First-principles data

formula & symmetry & system & method & surface energy [J/m²] \\
\hline
cubic IrCs3H6 & Fm-3m & (110) surface plane, d_slab = 12.7 Å & PBEsol & 0.29 \\